Calculated properties

According to DFT-r2SCAN, La4Mg7Ge6 (C2/m) has a rigidity modulus of 45 GPa and a tensile modulus of 109 GPa.

According to DFT (LDA), ScAu2Al (Fm-3m) has a rigidity modulus of 25 GPa and a tensile modulus of 71 GPa.

At the RPBE level, the CaMnO₂ (101̄4) surface (R3̄m) (remark: relaxed again into space group P2/c, with a volume 13% larger than its try's) shows an Ead of O using RPBE of 0.05 eV, a CO adsorption energy (RPBE) of -0.44 eV and a relative adsorption energy Ead(O) − Ead(CO) at the RPBE level of 0.49 eV.

According to r²SCAN+rVV10, CsLiGa2Te2Se2 (I-4m2) has a net spin moment of 0.00 μ_B/atom.

At the DFT-r2SCAN level, ThAgAsO (R3̄m) shows a heat of formation of -1.93 eV/atom.

According to G₀W₀@r²SCAN, minium (trilead tetraoxide) (start: r²SCAN) has a lowest direct QP gap from one-shot GW starting from r2SCAN of 2.67 eV and a direct QP gap minus fundamental QP gap (G_0W_0 from r2SCAN) of 0.07 eV.

At the DFT-r2SCAN level, Sr₃NiCu₂ (Cmcm) shows a bulk modulus K of 29 GPa.

According to DFT-r2SCAN, the BeGe₂₀Si₁₀N₄₀ (001) surface (Pm) (remark: may be polar) has a γ_surf of 2.13 J/m2.